Simulation summary

HSE06 run on W_Zn with added H near the a-Al2O3/a-InGaZn4O7 interface, 0.0 Å into the amorphous Al2O3 from interface 1 (remark: one site in one model; the passivant doesn't stay bonded at the defect; its depth differs with its charge) finished: net spin moment, q = +4 = 1 μB, Hirshfeld spin moment of the W atom carrying the most spin, charge state +4 = 0.78 μB
r2SCAN run on an O vacancy near the interface of amorphous La2O3 on amorphous HfO2, 0.5 Å into the amorphous HfO2 from interface 1, total charge 0, reaction: the O vacancy + H2 → 2 H on its cations (remark: one path at one site in one model; may include a change elsewhere in the stack; a lower spin state wasn't relaxed; not checked against measurements) finished: apparent reaction barrier measured from the isolated neutral site and gaseous H2 = 1.55 eV
PBEsol run on Au (Fm-3m), Au vacancy at the 1/2⟨110⟩ 60° dislocation, Burgers vector 1/2⟨110⟩, line along ⟨110⟩, glide plane (111), one defect per 8.7 Å of line finished: core-centre distance of the minimum-energy site = 3.5 Å, excess Voronoi volume of its most stable site in the clean dislocation core = -1.3 %
r2SCAN+rVV10 run on t-phase Hf0.5Zr0.5O2 (P42/nmc) with 12.5% Eu (cation-site basis) and 3.12% compensating O vacancies (O-site basis), stress-free, one quasi-random Hf14Zr14Eu4O62 cell (remark: not checked against measurements; the tetragonal cell is distorted, and is tetragonal only on average; nearer to cubic than to tetragonal) finished: arithmetic mean of the Voigt and Reuss bulk moduli = 214 GPa, isotropic aggregate shear modulus, (GV + GR)/2 = 80 GPa
r2SCAN run on tetragonal (P42/nmc) ZrO2 with La on 6.25% of the cation sites and compensating vacancies on 1.56% of the O sites, clamped to the polar phase's (111) plane at +1% biaxial strain, in its own lowest orientation, one quasi-random Zr30La2O63 cell (remark: the same calculation in r2SCAN+rVV10 missed its lab check; the tetragonal cell has distorted in this method) finished: energy referenced to the polar Pca21 film = 2.7 meV per formula unit
DD-PBE0 on HSE06 geometries run on monoclinic HfO2, substitutional selenium impurity at the oxygen site (Se_O), charge +1, spin 1/2, on the O site with 3 Hf at a mean 2.08 Å, about C1 symmetry, nucleus: Hf with 6 O at 2.04 to 2.19 Å and 1 Se at 2.49 Å, 2.49 Å from the atom with the most spin (remark: this charge is never the stable one) finished: spin-up minus spin-down electron count in the atom's Voronoi cell = -0.004 electrons
rev-vdW-DF2 run on reaction AlH2(EtCp)* → AlH2* + (EtCp)* on Al-terminated NiAl(100) (remark: this method puts whole depositions too far uphill; an adsorbate's ring lies on the surface, and has nearly left its metal) finished: reaction energy for separately adsorbed reactants and products = -0.55 eV
ωB97M-V/SMD//B3LYP-D4 run on second activated complex formed when an aqueous HF2⁻ ion cleaves the silicon–oxygen bond of the SiO2 model compound Si(OH)2F-OSi(OH)3, 2 further explicit waters, etchant at 1 mol/L, associative path; at this point: Si-O breaks and H transfer finished: Si-O Wiberg bond order (bond to the leaving group) = 0.37, IAO net charge q(Si) of the central atom = 1.97 e, intrinsic atomic orbital (IAO) charge of the departing oxygen = -0.91 e